Simulation summary

1. MnCo2Al in Fm-3m, (110) surface, 6.0 Å film: GGA-PBEsol workfunction 4.8 eV
2. MgYSc4 in P4/mmm, (101) surface, 9.6 Å film: r²SCAN workfunction 3.1 eV
3. Ag6Pd2Mg(100) slab in C2/m, 11.5 Å thick film: GGA-PBEsol workfunction 4.3 eV
4. Cu4NiCo(11-20) slab in P3m1, 6.2 Å thick film: HSE workfunction 4.2 eV